First-principles data

According to r²SCAN+rVV10, O2 on fluorinated rutile TiO2(110) (5.2 terminal F and 5.2 bridging F per nm²) (not dissociated, surface concentration 0.87E14 cm-2) (remark: the surface is metastable, as it has a lower form) has a shortest nonbonded distance from adsorbate O to surface Ti of 3.78 Å and a largest change in O-O bond length on adsorption of 0.000 Å. According to r²SCAN ΔSCF on r²SCAN+rVV10 geometries, a Cl atom (bonded to 3 Mo of the surface; one of 4 alike) of reacted WCl5 (split into ClW (on Mo) and 4 × Cl (on Mo)) on clean Mo(110) (surface coverage 0.89 nm⁻²) (remark: not checked against measurements; other products may be lower) has a core-level Cl 2p3/2 binding-energy shift (relative to Cl bonded to H in gaseous HCl, after adding the adsorbate-free surface's work function) of -3.39 eV, an initial-state part of the Cl 2p3/2 shift (relative to Cl bonded to H in gaseous HCl, after adding the adsorbate-free surface's work function) of 0.93 eV and a final-state (screening) part of the Cl 2p3/2 shift (relative to Cl bonded to H in gaseous HCl, after adding the adsorbate-free surface's work function) of -4.32 eV. According to LAK on r²SCAN geometries, a Zn atom (bonded to 4 O; 2.49 Å from the defect) at interstitial H (charge -1; as H on metal; nearest metals Zn at 1.8 Å, In at 1.9 Å, Zn at 2.5 Å, Ga at 2.8 Å and In at 3.1 Å) in low-density non-crystalline InGaZnO4 (mass density 5.53 g/cm³) (remark: such values missed their lab check; a learned potential made the glass; usually not the lowest form at this charge) has a quadrupole coupling C_Q of ⁶⁷Zn of 22.7 MHz. According to r²SCAN+rVV10, a shorted capacitor of polar (Pca21) Hf0.5Zr0.5O2 (111) between N-ended VN(111) electrodes (6 cation planes thick, ordered alloy, rock-salt VN strained to fit the film, abrupt single-domain model, polarization counted from cubic fluorite) (remark: not checked against measurements; the electrode is strained by up to 6.9%; an electrode reconstructed) has an out-of-plane electric field in the film (negative if it opposes the polarization) of -1.0 MV/cm. According to scalar-relativistic r²SCAN, a single gas-phase pair of neutral K and I atoms (lowest-energy electronic solution found, head-on encounter, energy as ECM) (remark: not checked against measurements) has a distance of closest approach (at 1000 eV) of 0.605 Å and a distance of closest approach (at 3000 eV) of 0.411 Å. According to HISS + transition-state theory with r²SCAN prefactors, an O vacancy holding two H in amorphous Ga-Zn oxide (Ga:Zn = 1:2) (mean over sites) (remark: a learned potential made the glass; not checked against measurements) has a log10 of the lowest-barrier hop's rate per second (charge 0, H moves among the metals, at 100 °C) of 4.0, a log10 of the lowest-barrier hop's rate per second (charge 0, H moves among the metals, at 250 °C) of 6.7 and a log10 of the lowest-barrier hop's rate per second (charge 0, H moves among the metals, at 400 °C) of 8.2. According to vdW-DF2, imidazole adsorbed on Ru(0001), with a full layer of H in fcc hollows (not dissociated, surface concentration 0.99E14 cm-2) (remark: not checked against measurements) has an adsorption energy (negative if bound) of -0.40 eV. According to HSE06 on r²SCAN geometries, an O atom (bonded to 1 In and 2 Ga; 2.45 Å from the defect) at an O vacancy holding two H (charge +2; as one H on metal and a hydroxyl; the missing O was bonded to 2 In and 1 Ga; nearest metals Ga at 1.9 Å, In at 2.1 Å, In at 2.2 Å, Ga at 3.2 Å and Ga at 3.2 Å) in amorphous In-Ga-Zn oxide (In:Ga:Zn = 1:3:2) (remark: such values missed their lab check; a learned potential made the glass) has a quadrupole coupling C_Q of ¹⁷O of 5.98 MHz. According to r²SCAN+rVV10, the etch step (*N)3Si(NH2) + HF(g) + HF(g) → (*N)2SiF(NH2) + *NH + HF(g) (HF breaking the Si-N back bond, with a second HF as the proton's relay) on amorphous Si3N4 with 4.3 NH2 and 4.3 NH per nm² (reactant-state bonds at one Si centre: r(Si–N) = 1.73/1.73/1.79/1.79 Å, cell area = 1.16 nm²) (remark: its edge-sharing tetrahedra may be unusually reactive; one patch of a glass that a learned potential made; one site of one small amorphous model; the surface is metastable, as it has a lower form) has a length of the new Si-F bond in the product of 1.61 Å and a length of the new N-H bond in the product of 1.01 Å. At the r2SCAN meta-GGA level, an O atom (bonded to 3 In at 2.04 to 2.08 Å) in amorphous In2O3 (defect-free, melt-quenched sample 3) (remark: such values missed their lab check; a learned potential made the glass) shows a quadrupole coupling C_Q of ¹⁷O of 5.66 MHz and a field-gradient asymmetry η of 0.46. According to HSE06 on r²SCAN geometries, the 16 Ga atoms in amorphous In-Ga-Zn oxide (In:Ga:Zn = 4:2:3) (defect-free, quenched sample 6) (remark: such values missed their lab check; a learned potential made the glass) has a mean size of the quadrupole coupling C_Q of ⁷¹Ga (over all) of 16.6 MHz, a mean size of the quadrupole coupling C_Q of ⁷¹Ga (over the 10 bonded to 4 O) of 18.2 MHz and a mean size of the quadrupole coupling C_Q of ⁷¹Ga (over the 6 bonded to 5 O) of 13.9 MHz. According to HSE06-D3(BJ)//r²SCAN+rVV10 with a ωB97M-V cluster correction, the etch step (*O)3Si(OH) + HF(g) + NH3(g) → (*O)2SiF(OH) + *OH + NH3(g) (HF breaking the Si-O back bond, with NH3 as the proton's relay) on α-quartz SiO2(10-10) with 7.6 vicinal silanols per nm² (in-plane cell area of 1.31 nm²) (remark: not checked against measurements) has a co-adsorption energy of both molecules before reaction (negative if bound) of -1.21 eV, a reaction energy (from the separated reactants to the separated products) of 0.47 eV and a reaction energy (from the separated reactants to the adsorbed products, before desorption) of -0.02 eV. At the r²SCAN+rVV10 level, RuCp2 adsorbed on Si(100)-(2×1), with one H on each dimer atom (not dissociated, surface concentration 0.85E14 cm-2) shows a shortest nonbonded distance from adsorbate Ru to surface H of 3.24 Å. According to r²SCAN+rVV10, the reaction MgCl2(PMe3)2* + 2 H* (on O) → Mg vacancy holding 2 H + MgCl2(PMe3)2(g) at a top Mg atom (originally bonded to 5 O) on adsorbate-free MgO(100) (cell area 1.41 nm²) (remark: not checked against measurements; a state may be metastable) has a desorption energy of the etch product of 2.73 eV. At the DFT (PBEsol) level, randomly placed interstitial B atoms in Ir in Fm-3m (2.9 per 100 lattice sites) shows a root-mean-square displacement of the atoms from their lattice sites of 0.06 Å, a largest principal strain against the perfect crystal at equal volume (in any cell, uncertain by up to 2 points) of 0.1 % and a mean number of Ir neighbors of an interstitial of 6. At the ωB97M-V/C-PCM//B3LYP-D4 level, the aqueous cleavage of the Ga-O bond of Ga(OH)2(H2O)-OZn(OH)(H2O)2 (a cluster model of an oxide of In, Ga, Zn or Sn, such as IGZO or ITO) by water (hydrolysis pathway, in pure water, 3 extra water molecules treated explicitly) (remark: this method missed its lab check; the metal has fewer neighbors than in many solids, so may react far more easily than its film; the metal may hold too few waters; ωB97M-V's barriers on metals are below measured ones; forms with a further bridge, which can be much lower, were left out) shows a Gibbs energy barrier at 25 °C (largest rise from the reactants or any minimum reached first) of 53.6 kJ/mol and a log10 of the Eyring rate per bond in s⁻¹ (25 °C, in pure water) of 3.4. At the PBEsol on rescaled r²SCAN geometries level, sulfur at an interstitial site in Rh (metallic rhodium) in Fm-3m (energetically favored site, sulfur surrounded by 6 Rh, supplied by H2S decomposition giving off H2) (remark: not checked against measurements) shows a solution energy (without zero-point energy) of 2.16 eV and a solution energy (with zero-point energy from r2SCAN) of 2.11 eV. At the transition-state theory on optB88-vdW//r²SCAN+rVV10 level, the reaction O-H* + HfCp2Cl2 → O-Hf(C5H5)Cl2* + CpH (HfCp2Cl2 = dichlorobis(cyclopentadienyl)hafnium) at a full inhibitor layer of butanethiol (bound by BuSH + OH* → C4H9S* + H2O; 3.3 per nm²) on amorphous HfO2 film surface with an areal OH density of 6.7/nm² (surface cell area 1.19 nm², p = 10 Pa) (remark: not checked against measurements; a surface atom is drawn up, over an unknown barrier; from a constrained structure, not a true saddle; one patch of a glass that a learned potential made; with estimated vibrations) shows a log10 of the rate constant of the reaction from the adsorbed state in s⁻¹ (250 °C) of -9.2. At the HSE06 hybrid DFT level, ruthenium on the zirconium site in t-zirconium oxide shows a distance from the Ru atom to its nearest neighbour, O (charge -1) of 2.02 Å, a displacement of the Ru atom from the lattice site (charge -1) of 0.34 Å, a distance from the Ru atom to its nearest neighbour, O (charge -4) of 2.02 Å and a displacement of the Ru atom from the lattice site (charge -4) of 1.28 Å. At the LAK + Boltzmann transport with a constant mean free path level, A15 Mo3Os in Pm-3n (r2SCAN structure) (remark: not checked against measurements) shows a transverse orbital magnetoresistance Δρ/ρ (averaged over three axes, with field times mean free path at 100 T nm) of 4.1 %, a transverse orbital magnetoresistance Δρ/ρ (averaged over three axes, with field times mean free path at 1000 T nm) of 83 %, a longitudinal orbital magnetoresistance Δρ/ρ (averaged over three axes, with field times mean free path at 100 T nm) of 1.4 % and a longitudinal orbital magnetoresistance Δρ/ρ (averaged over three axes, with field times mean free path at 1000 T nm) of 21 %. According to a collision-limit estimate on ωB97M-V//PBE0-D3(BJ), the gas-phase reaction SiF3(NHiPr) → SiF3 + NHiPr (remark: not checked against measurements) has a log10 of an upper bound on the high-pressure rate constant in s⁻¹ (200 °C) of -33.4, a log10 of an upper bound on the high-pressure rate constant in s⁻¹ (300 °C) of -24.1 and a log10 of an upper bound on the high-pressure rate constant in s⁻¹ (400 °C) of -17.6. At the LAK ΔSCF on r²SCAN geometries level, a Ga atom (with a share of the trapped electrons; neighbours O at 1.83, 1.85 and 1.92 Å; nearest metal Zn at 2.51 Å; 1.6 Å from the defect) at an O vacancy holding one H (charge -1; as H on metal; the missing O was bonded to 2 Ga and 2 Zn; nearest metals Ga at 1.5 Å, Ga at 1.6 Å, Zn at 1.9 Å, Zn at 2.4 Å and Zn at 2.9 Å) in amorphous Ga-Zn oxide (Ga:Zn = 1:1) (remark: not checked against measurements; a learned potential made the glass; metals trap two of the electrons, and in HSE06 such forms are almost never as stable as charge +1; without the cell's charged background, about 0.2 eV higher per unit of positive charge) shows a core-level Ga 2p binding-energy shift (relative to its element's mean in the defect-free film) of -0.39 eV. According to HSE06 hybrid DFT, a Si dangling bond (backed by three N) near the interface of SiO2 on Si3N4 (6.8 Å into the amorphous Si3N4 from interface 1, Fermi level at the VBM of amorphous Si3N4, against H2 molecules) (remark: one site in one model; not checked against measurements) has a formation energy from the H-passivated site (charge +1) of -2.15 eV. At the PBEsol + Boltzmann transport with electron-phonon scattering level, Li2PtGa in F-43m (remark: the same calculation in r2SCAN missed its lab check on Hall coefficients for a constant mean free path) shows an ordinary weak-field Hall coefficient at 295 K (negative if electron-like) of 0.729 ×10⁻¹⁰ m³/C and a phonon-limited Hall mobility at 295 K of 8.8 cm²/(V s). According to ωB97M(2)//PBE0-D3(BJ), the gas-phase reaction GeEt4 + NH3 → GeEt3(NH2) + C2H6 (remark: not checked against measurements; the barrier from the reactants' complex may be much higher) has an activation enthalpy at 298 K (one step, from separated reactants) of 237.5 kJ/mol. According to HSE06 hybrid DFT, zirconium on the titanium site in tetragonal lead titanium oxide in P4mm (Δμi = 0 for all elements, relative to the elemental phases) (remark: a hybrid suits this metal reservoir poorly; not checked against measurements) has a formation energy with Fermi level in mid gap of -0.58 eV, a most stable charge with Fermi level in mid gap of 0.00 e and a formation energy with Fermi level at valence band top (charge 0) of -0.58 eV. At the ωB97X-D3(BJ) level, the pre-reactive complex for the protonolysis reaction Al(C2H5)3 + HCOOH → Al(C2H5)2(HCOO) + C2H6 in the gas phase (calculated as a singlet) shows an entropy at 298 K and 1 bar relative to the separated reactants of -172.1 J/(mol K) and a total Hirshfeld charge on the first reactant's atoms of -0.22 e. At the r2SCAN meta-GGA level, the Σ19 (532)[-111] symmetric tilt grain boundary in CsCl-type IrAl (remark: not checked against measurements) shows a grain boundary energy of 1.253 J/m² and an excess volume per area of 0.34 Å. According to r²SCAN+rVV10, the reaction O-H* + AlMe2(OiPr) → O-AlMe(OiPr)* + CH4 (AlMe2(OiPr) = isopropoxodimethylaluminium) at a full inhibitor layer of acetylacetone (enol) (bound by Hacac + OH* → C5H7O2* + H2O; 3.6 per nm²), less one molecule per cell, on amorphous Al2O3 with 7.2 OH per nm² (1.11 nm² cell) (remark: one patch of a glass that a learned potential made; the slab has a lower form) has a Bader charge of the reacting O atom at the transition state of -1.55 e, a Bader charge of the reacting H atom at the transition state of 0.42 e, a Bader charge of the reacting Al atom at the transition state of 2.50 e and a Bader charge of the reacting C atom at the transition state of -0.61 e. According to HSE06 hybrid DFT, the gallium–vacancy pair in diamond-cubic germanium in Fd-3m (total magnetization (μB): 1 for q = -2, 0 for q = -3) (remark: less sure for a partly filled level; depends on the cell's size; such barriers missed their lab check, and real ones can be far lower) has a classical capture barrier from the configuration-coordinate curves (electron capture at charge -2) of 0.10 eV, a Marcus capture barrier (electron capture at charge -2) of 0.16 eV and a Marcus capture barrier (hole capture at charge -3) of 1.42 eV. According to ωB97M-V//ωB97X-D3(BJ), the gas-phase dissociative electron attachment e⁻ + Si(nBu)Cl2 → SiCl2⁻ + nBu (remark: not checked against measurements) has a thermochemical threshold energy at 0 K of 0.72 eV. According to ωB97M-V/SMD//B3LYP-D4, the aqueous cleavage of the Si-O bond of Si(OH)3-OZr(OH)3 (a cluster model of a silicate of Zr) by F⁻ (3 further explicit waters, etchant at 1 mol/L, associative path) (remark: this method missed its lab check; includes the metal's uptake of water; the metal may hold too few waters; forms with a further bridge, which can be much lower, were left out) has an electronic energy of the reactant complex relative to the separated reactants of -134.2 kJ/mol, an electronic energy of the first transition state relative to the separated reactants (Si-F forms) of -77.8 kJ/mol, an electronic energy of the intermediate relative to the separated reactants (adduct) of -106.9 kJ/mol, an electronic energy of the second transition state relative to the separated reactants (Si-O breaks) of -86.4 kJ/mol and an electronic energy of the product complex relative to the separated reactants of -100.5 kJ/mol.